Sr2ZnIn3 (space group Cm, no. 8) was studied in DFT (r2SCAN), where its elastic tensor component C11 equals 74.8 GPa, its elastic tensor component C12 equals 21.7 GPa, its elastic tensor component C13 equals 18.3 GPa, its elastic tensor component C22 equals 86.6 GPa, its elastic tensor component C23 equals 25.7 GPa and its elastic tensor component C33 equals 76.2 GPa.
Within DFT (r2SCAN), Y2Ag15Zn2 (space group R-3m) is found to have a volume-normalized absorption cross section of a small nanosphere in water (400–700 nm) of 32 μm²/μm³ and a volume-normalized absorption cross section of a small nanosphere in water (700–1350 nm) of 2.4 μm²/μm³.
Ca2Pd4AuGa3 (space group P-4m2, no. 115) was studied in DFT (r2SCAN), where its optical reflectivity R at 450 nm equals 52 %, its optical reflectivity R at 550 nm equals 64 %, its optical reflectivity R at 633 nm equals 69 % and its optical reflectivity R at 650 nm equals 69 %.
Within r2SCAN+rVV10, Tl6O2Se (space group P31m) is found to have an n-type DOS effective mass of 0.36 m_0, an effective DOS N_c (T = 300 K) of 5.4e+18 cm^-3, an energy separation to the next conduction band of 0.32 eV, a hole effective mass of 0.42 m_0, a hole density-of-states effective mass of 1.1 m_0 and an effective density of states in the valence band at room temperature of 2.8e+19 cm^-3.
Within r2SCAN+rVV10, CsBaNbS4 (space group P2_1/m, no. 11) is found to have a B/G ratio of 2.16, a longitudinal wave speed c_L of 2.27 km s⁻¹, a v_t of 1.21 km s⁻¹, an average sound velocity of 1.36 km s⁻¹, a θ_Debye of 127 K and a κ_L,min of 0.26 W/m·K.
Within DFT (r2SCAN), Fe3Ir2 (space group C2/m, no. 12) is found to have an average partial charge on iron by Bader partitioning of 0.57 e and an average partial charge on iridium by Bader partitioning of -0.86 e.
LaAcFeN3 (space group P2_1/m, no. 11) was studied in DFT (r2SCAN), where its n-type DOS effective mass equals 1.5 m_0, its effective DOS N_c (T = 300 K) equals 4.6e+19 cm^-3, its splitting between the lowest CB and the next like-spin CB equals 0.00 eV, its hole effective mass equals 2.1 m_0, its hole density-of-states effective mass equals 2.3 m_0 and its effective density of states in the valence band at room temperature equals 8.8e+19 cm^-3.
Within DFT (r2SCAN), MgIrIn2 (space group Cmcm, no. 63) is found to have a ρλ figure of merit along the worst transport axis of 37.7 ×10⁻¹⁶ Ω m².
Cu(O2)F (space group C222_1, no. 20) was studied in r2SCAN+rVV10, where its average partial charge on copper by Bader partitioning equals 1.31 e, its average partial charge on oxygen by Bader partitioning equals -0.31 e and its average partial charge on fluorine by Bader partitioning equals -0.69 e.
Ba2Pt4Ga3Si (space group P-4m2, no. 115) was studied in DFT (r2SCAN), where its atomic volume equals 20.7 Å³ per atom.
Y3Pd7P4 (space group C2/m, no. 12) was studied in DFT (r2SCAN), where its E_form equals -1.07 eV per atom.
RhSnSb (space group P2_1/c, no. 14) was studied in hybrid DFT (HSE06), where its computed SOC-corrected band gap equals 0.00 eV.
Y8Ga3Te4Se (space group R-3m, no. 166) was studied in r2SCAN+rVV10, where its principal EFG component V_zz at the Ga site equals 6.81 ×10²¹ V/m², its asymmetry parameter η of the Ga EFG tensor equals 0.49, its absolute value of the nuclear quadrupole coupling constant of gallium equals 28.2 MHz, its highest Ga NQR frequency equals 14.6 MHz, its principal EFG component V_zz at the Se site equals 3.08 ×10²¹ V/m² and its asymmetry parameter η of the Se EFG tensor equals 0.00.
Ba3Pt7Ag2 (space group R-3m, no. 166) was studied in DFT (r2SCAN), where its real part ε_1 of the complex permittivity for 633 nm light equals -0.55 and its imaginary part of the dielectric function at 633 nm equals 26.
Mg2Pd8Zn (space group P4/mmm, no. 123) was studied in DFT (r2SCAN), where its optical reflectivity R at 450 nm equals 57 %, its optical reflectivity R at 550 nm equals 58 %, its optical reflectivity R at 633 nm equals 58 % and its optical reflectivity R at 650 nm equals 58 %.
Within DFT (r2SCAN), CaTa6Sn6 (space group P6/mmm, no. 191) is found to have a ρλ figure of merit along the worst transport axis of 52.9 ×10⁻¹⁶ Ω m².